Simulation summary

When La2TaNbO8 (Cm, monoclinic) is calculated with DFT-LDA, the electron band mass is 1.09 mₑ.
We ran r2SCAN meta-GGA on CsRb2Mg3H9 (R3m, rhombohedral) and found that its electron band mass is 0.40 mₑ.
We ran mBJ on PbCdSSe (P3m1) and found that its electron band mass is 0.30 mₑ.
We ran r2SCAN meta-GGA on Sc5Al3N8 (P4mm) (remark: doubtful) and found that its electron band mass is 0.27 mₑ.
We ran DFT (PBEsol) on ScAlTa2O8 (Cmmm, orthorhombic) (remark: doubtful) and found that its electron band mass is 1.00 mₑ.
We ran r2SCAN meta-GGA on Be2CuInS4 (I-42m, tetragonal) and found that its electron band mass is 0.30 mₑ.
When GaInF4 (C2/c, monoclinic) is calculated with HSE03+SOC, the electron band mass is 0.53 mₑ.
We ran DFT (PBEsol) on LuScCu2O4 (P-3m1) and found that its electron band mass is 0.89 mₑ.
We ran r2SCAN meta-GGA on Sn2Pb4SiO8 (I-4m2, tetragonal) and found that its electron band mass is 0.48 mₑ.
When In3Ga3PAs5 (Pmm2) is calculated with HISS+SOC, the electron band mass is 0.07 mₑ.
We ran r2SCAN+D4 on Rb2LaAgI6 (P-3m1, trigonal) and found that its electron band mass is 0.75 mₑ.
When LaInAl2N4 (I-4) is calculated with DFT-LDA, the electron band mass is 0.22 mₑ.
We ran r2SCAN meta-GGA on MgCd2SSe2 (P3m1, trigonal) and found that its electron band mass is 0.22 mₑ.
We ran DFT (PBEsol) on LuSc2InN4 (Pmmm) and found that its electron band mass is 0.27 mₑ.
We ran r2SCAN meta-GGA on In7AlP8 (R3m, rhombohedral) and found that its electron band mass is 0.09 mₑ.
We ran DFT (PBEsol) on Mg5OTe4 (I-4m2, tetragonal) and found that its electron band mass is 0.17 mₑ.